First-principles data

crystal  symmetry  case  observed  theory  total magnetic moment per atom [μB per atom]
NpAs₂ (100) surface  #129  7.8 Å film  -  DFT-PBEsol  1.0
RhCo4  I4/mmm  -  -  BEEF-vdW  1.5
Y₂Cr₂CSi₂ (100) surface  #12  8.5 Å film  -  r²SCAN+rVV10  0.7
Mg₂Sc₃Ni₂  -  (110) film, about 11 Å thick (on the ordered crystal's own axes), with Li for the outermost Mg  -  DFT-PBEsol  0.0
EuIn2Ir4Ge4  I-42m  (100) surface, 10.4 Å film  -  DFT (r2SCAN)  0.7
TiCr₂Te₂S₄  #8  -  -  rVV10  0.5
ScVAsPO₈  #8  -  -  TASK  0.2
MnCo₂Al  -  (110) film, about 10 Å thick  -  DFT (r2SCAN)  1.3
EuCdSn  P63mc  (10-10) surface, 16.9 Å film  -  DFT-PBEsol  2.4
L21 NbCo₂Al  -  -  saturation moment per atom 0.338 μB (L2_1)  DFT (LDA)  0.4
SrIrCuO₅ (010) surface  #15  9.4 Å film  -  DFT-PBEsol  0.0
NiFe  -  (110) film, about 9 Å thick ({100} on the underlying cubic axes), with Ru for the outermost Fe  -  DFT-PBEsol  1.3
Ti₄NbCo₅ (110) surface  #123  8.2 Å film  -  DFT-PBEsol  0.0
LuFe₄Ge₂  #136  -  -  DFT-PBEsol  0.5
YRuO3  Pnma  -  -  vdW-DF-C09  0.1
Nb₂Co₃Cu (110) surface  #40  8.5 Å film  -  vdW-DF2  0.4